## In3GaSe4 [Pm], sheet, 1 layer
PBE+D3(BJ) results
energy of cleavage: 0.30 J m-2